According to r²SCAN, Al2 Ga1 Rh1 Sc3 Sn2(0 1 0) [Amm2] (thickness t = 6.0 Å) (remark: doubtful) has a density of states within about 0.2 eV of the Fermi energy of 0.587 states/eV per atom.
According to HISS, H6 Ru1 Sr2(1 1 0) [Fm3̄m] (thickness t = 10.6 Å) (remark: doubtful: it includes the strain energy of another functional's geometry) has a surface energy of 0.77 J m⁻².
According to r²SCAN, the Mg_In defect (site 2 of 2) in Cl6 In2 Na1 Sc1 [R3] (substitution level 1/8) has a mean distance between the dopant and its 6 nearest neighbours of 2.565 Å and a change in cell volume per atom of -1.939 %.
According to r²SCAN, the (110) surface of SnPtGe [F-43m] (4.4 Å film) has a density of states within about 0.2 eV of the Fermi energy of 0.408 states/eV per atom.
At the LDA level, Hf1 Si1 W1(1 0 0) [Pnma] (thickness t = 13.8 Å) (remark: doubtful: it includes the strain energy of another functional's geometry) shows a surface energy of 3.42 J m⁻².
According to PET-OMAD-S (machine-learned potential), Si substituting for Sb (4-fold site) in LaCuPdSb2 [Cmme] (1 in 12) has an energy of substitution of -0.09 eV.
At the HISS level, the neutral Na_Al defect in Al1 Na1 Se2 [C2/m] (supercell of 48 atoms) shows a calculated width of the largest electronic gap close to EF of 3.115 eV and a calculated electronic gap between occupied and empty levels of 3.115 eV.
According to GGA-PBEsol, Co1 Fe2 Mn3(0 1 0) [Cmm2] (thickness t = 5.9 Å) (remark: doubtful) has a surface energy of 2.74 J m⁻².
According to HSE06, Al3 Co1(1 0 0) [P4₂/mnm] (thickness t = 9.3 Å) has a calculated energy gap of 0.00 eV.
At the optB88-vdW level, Al1 Co2 Nb2 [C2/m] shows a density of states within about 0.4 eV of the Fermi energy of 1.017 states/eV per atom.
According to LDA, a neutral As interstitial in La2Co4Ge3As [P4mm] (30-atom cell) has a density of states within about 0.4 eV of the Fermi energy of 0.726 states/eV per atom, a spin polarisation near the Fermi level of -10.04 %, a net spin magnetisation per cell of 8.226 μB and a largest local spin magnetic moment μ_spin of 0.837 μB.
At the r2SCAN+D3(BJ) level, a two-dimensional (2D) nanosheet of Mo1 Nb1 S3 Se1 [Pm] (number of layers: 4) shows a cleaving energy of 0.52 J m⁻².